1. IrAu3Zn4 (P4/mmm): DFT (r2SCAN) (remark: metallic, and in good metals electrons carry most of the heat) K/μ 4.15, longitudinal sound velocity vL 3.74 km s⁻¹, transverse sound velocity 1.60 km s⁻¹, vm 1.81 km s⁻¹, ΘD 218 K, glass limit of κ_lat 0.63 W/m-K
2. C9H7BrCuN3O2 (P-1): r²SCAN+rVV10 K/μ 2.44, longitudinal sound velocity vL 3.85 km s⁻¹, transverse sound velocity 1.98 km s⁻¹, vm 2.22 km s⁻¹, ΘD 305 K, glass limit of κ_lat 0.93 W/m-K
3. Ir2TiZrLa (I-4m2): DFT (r2SCAN) (remark: metallic, and in good metals electrons carry most of the heat) K/μ 4.44, longitudinal sound velocity vL 4.16 km s⁻¹, transverse sound velocity 1.73 km s⁻¹, vm 1.96 km s⁻¹, ΘD 210 K, glass limit of κ_lat 0.55 W/m-K
4. MnNdPO (P4/nmm): DFT (r2SCAN) K/μ 1.77, longitudinal sound velocity vL 4.93 km s⁻¹, transverse sound velocity 2.80 km s⁻¹, vm 3.11 km s⁻¹, ΘD 357 K, glass limit of κ_lat 0.87 W/m-K
5. AuHf2ScN (P4/mmm): DFT (r2SCAN) (remark: metallic, and in good metals electrons carry most of the heat) K/μ 1.57, longitudinal sound velocity vL 5.08 km s⁻¹, transverse sound velocity 2.98 km s⁻¹, vm 3.31 km s⁻¹, ΘD 385 K, glass limit of κ_lat 0.94 W/m-K
6. GaAu2Sc3 (P4/mmm): DFT (r2SCAN) (remark: metallic, and in good metals electrons carry most of the heat) K/μ 2.53, longitudinal sound velocity vL 4.28 km s⁻¹, transverse sound velocity 2.18 km s⁻¹, vm 2.44 km s⁻¹, ΘD 271 K, glass limit of κ_lat 0.67 W/m-K
7. Sr5As2P6 (C2/m): r²SCAN+rVV10 K/μ 1.46, longitudinal sound velocity vL 5.01 km s⁻¹, transverse sound velocity 3.00 km s⁻¹, vm 3.32 km s⁻¹, ΘD 333 K, glass limit of κ_lat 0.69 W/m-K
8. BiZrNbO6 (P-31c): DFT (r2SCAN) K/μ 2.17, longitudinal sound velocity vL 5.99 km s⁻¹, transverse sound velocity 3.20 km s⁻¹, vm 3.57 km s⁻¹, ΘD 444 K, glass limit of κ_lat 1.2 W/m-K
9. MnV3Se6 (R3): DFT (r2SCAN) (remark: metallic, and in good metals electrons carry most of the heat) K/μ 2.01, longitudinal sound velocity vL 4.87 km s⁻¹, transverse sound velocity 2.67 km s⁻¹, vm 2.97 km s⁻¹, ΘD 324 K, glass limit of κ_lat 0.76 W/m-K
10. ZnZrHf2N (Cmcm): DFT (r2SCAN) (remark: metallic, and in good metals electrons carry most of the heat) K/μ 1.58, longitudinal sound velocity vL 5.20 km s⁻¹, transverse sound velocity 3.04 km s⁻¹, vm 3.38 km s⁻¹, ΘD 394 K, glass limit of κ_lat 0.97 W/m-K
11. PrPt (Cmcm): DFT (r2SCAN) (remark: metallic, and in good metals electrons carry most of the heat) K/μ 3.24, longitudinal sound velocity vL 3.48 km s⁻¹, transverse sound velocity 1.63 km s⁻¹, vm 1.83 km s⁻¹, ΘD 187 K, glass limit of κ_lat 0.44 W/m-K
12. Al12NiSc4 (Im-3m): DFT (r2SCAN) (remark: metallic, and in good metals electrons carry most of the heat) K/μ 1.32, longitudinal sound velocity vL 7.73 km s⁻¹, transverse sound velocity 4.75 km s⁻¹, vm 5.24 km s⁻¹, ΘD 609 K, glass limit of κ_lat 1.5 W/m-K
13. CuPtHf2 (P21/m): DFT (r2SCAN) (remark: metallic, and in good metals electrons carry most of the heat) K/μ 2.95, longitudinal sound velocity vL 4.07 km s⁻¹, transverse sound velocity 1.96 km s⁻¹, vm 2.21 km s⁻¹, ΘD 252 K, glass limit of κ_lat 0.65 W/m-K
14. C18H10Ca2CuO14 (P-1): r²SCAN+rVV10 K/μ 1.59, longitudinal sound velocity vL 5.06 km s⁻¹, transverse sound velocity 2.96 km s⁻¹, vm 3.28 km s⁻¹, ΘD 452 K, glass limit of κ_lat 1.3 W/m-K
15. Ca2GaGeN (P21/m): DFT (r2SCAN) K/μ 1.43, longitudinal sound velocity vL 5.51 km s⁻¹, transverse sound velocity 3.32 km s⁻¹, vm 3.67 km s⁻¹, ΘD 401 K, glass limit of κ_lat 0.91 W/m-K
16. CaLaO4 (Cm): DFT (r2SCAN) K/μ 2.48, longitudinal sound velocity vL 4.88 km s⁻¹, transverse sound velocity 2.50 km s⁻¹, vm 2.80 km s⁻¹, ΘD 335 K, glass limit of κ_lat 0.89 W/m-K